Calculated properties

When a complex of aluminum-site lithium and aluminum-site beryllium in AlN (aluminium nitride) (charge -1, spin 1, about C1 symmetry, nucleus: Al with 4 N at 1.87 to 1.91 Å, 4.58 Å from the atom with the most spin) is calculated with r²SCAN on HSE06 geometries, the e²qQ/h of ²⁷Al is 5.12 MHz and the Voronoi spin population of the atom is -0.005 electrons. When Ru on Al's site in alpha-Al2O3 (R-3c) (charge +2, spin 3/2, about C3 symmetry, nucleus: Al with 6 O at 1.80 to 2.06 Å, 2.88 Å from the atom with the most spin, mean of 3 alike) is calculated with DD-PBE0 on HSE06 geometries, the e²qQ/h of ²⁷Al is -3.55 MHz and the Voronoi spin population of the atom is 0.003 electrons.